According to GGA-PBEsol, HfW2Si2C5 (R3m) has an atomic volume of 12.3 Å³ per atom.

At the GGA-PBEsol level, MgTl$_{2}$P$_{2}$ (P6$_{3}$/mmc) shows an atomic volume of 23.7 Å³ per atom.